crystal & space group & system & method & mean density of states in a window of roughly ±0.4 eV centred on E$_{F}$ [states/eV per atom] \\
\hline
Y2Ge2Bi & P4/mbm & neutral Y vacancy, 30-atom cell & HSEsol & 0.381 \\
As$_{2}$Pd$_{7}$Sb$_{2}$Zn & C2/m & Al incorporated on the Zn sublattice (AlZn), 1 of 4 replaced & r²SCAN & 0.408 \\
Al$_{8}$CuRh$_{2}$ & C2/m & - & r²SCAN+SOC & 0.275 \\
B1 NZr & - & Li incorporated on the Zr sublattice (LiZr), with 3.7% lithium & HISS & 0.220 \\
CuHf$_{4}$Zn$_{3}$ & P4/mmm & neutral Cu antisite on the Hf site (CuHf) (14-fold site), 32 atoms/cell & r²SCAN+SOC & 0.641 \\
CaIn$_{2}$Pd$_{4}$Y & P-6m2 & Sc incorporated on the Ca sublattice (ScCa), 1 of 4 replaced & PBEsol & 0.530 \\
GeMgPdPt & F-43m & neutral missing Ge atom (VGe), 32 atoms/cell & r²SCAN & 0.427 \\
Cu$_{3}$S$_{4}$Sb & Pmn2$_{1}$ & Co incorporated on the Cu sublattice (CoCu) (site 1 of 2), 1 of 12 replaced & r²SCAN+rVV10 & 0.420 \\